DFT results

1. orthorhombic Sr₂Ag₅Zn₅ in Pmmm, Ba_Sr (next to 10 Ag and 8 Zn), 1/4 substitution: DFT-r2SCAN a 4.464 angstrom, lattice constant b 5.495 angstrom, c lattice constant 9.901 angstrom, average bond length at the dopant site (18 nearest neighbors) 3.522 angstrom, relative change in volume per atom 1.713 %
2. orthorhombic Cu₃AsS₄ in Pmn2₁, Pd_As, 1/4 substitution: DFT-r2SCAN a 7.411 angstrom, lattice constant b 6.384 angstrom, c lattice constant 6.117 angstrom, average bond length at the dopant site (4 nearest neighbors) 2.312 angstrom, relative change in volume per atom -0.032 %